{"compound": "interstitial F near the interface of amorphous HfO2 on amorphous InGaZnO4", "system": "5.0 Å into the amorphous InGaZnO4 from interface 2, bonded to 1 In + 1 Zn at charge -1", "method": "HSE06", "remark": "one site in one model; shallow levels aren't counted", "thermodynamically stable charge state for all Fermi levels in the gap of amorphous InGaZnO4 [e]": -1}
{"compound": "Si on Al's site near the interface of amorphous Al2O3 on amorphous InGaZnO4", "system": "0.9 Å into the amorphous Al2O3 from interface 1, at a site bonded to 4 O", "method": "r2SCAN", "remark": "one site in one model; shallow levels aren't counted", "thermodynamically stable charge state for all Fermi levels in the gap of amorphous InGaZnO4 [e]": 1}
{"compound": "a regular Si atom (as a self-trapping site) near the interface of amorphous SiO2 on amorphous InGaZnO4", "system": "0.4 Å into the amorphous SiO2 from interface 2, at a site bonded to 4 O", "method": "HSE06", "remark": "one site in one model; shallow levels aren't counted", "thermodynamically stable charge state for all Fermi levels in the gap of amorphous InGaZnO4 [e]": 0.00}